First-principles data

Q: What does r2SCAN give for S in the Σ = 5 (210) symmetric tilt boundary of fcc Ir, tilt axis [001] (substituting for Ir, 3.03 solute atoms per nm²) (remark: the solute changed the boundary's structure)?
A: The shortest S-Ir distance is 2.22 Å, the Bader charge of the S solute is -0.25 e and the expansion normal to the boundary, relative to the clean one is 0.01 Å.